Calculations on a palladium atom occupying a calcium lattice site in calcium difluoride (CaF2) in Fm-3m, cubic with r2SCAN (remark: this charge state isn't settled) yield a r_min(Pd–F), charge state q = -2 of 2.40 Å, a Δr(Pd) from the lattice site, q = -2 of 0.88 Å, a r_min(Pd–F), charge state q = -3 of 2.53 Å, a Δr(Pd) from the lattice site, q = -3 of 1.15 Å, a r_min(Pd–Ca), charge state q = -4 of 2.77 Å and a Δr(Pd) from the lattice site, q = -4 of 1.24 Å.